Simulation summary

Crystal  Space group  Case  Method  Remark  Result
Lu1 O4 Sb1  I4_1/a, no. 88  -  r2SCAN+D3(BJ)  without LO-TO splitting  highest phonon wavenumber at q = 0 (without LO–TO splitting) 747 cm-1
La2Zn2PSbO2  P4mm  +3% uniaxial strain along [100]  DFT (PBEsol)  -  ΔE vs. the undeformed cell 6.267 meV/atom; axial stress under uniaxial loading (tensile positive) 3.500 GPa
Al2 B2 Ga1 P5  Imm2, no. 44  -  DFT (PBEsol)  -  ΔHf -0.28 eV per atom
Hf1 Pt1 Se3 Te1  P3m1, no. 156  -  r2SCAN+D3(BJ)  -  lowest zone-centre optic mode frequency (negative when imaginary) 21.45 cm-1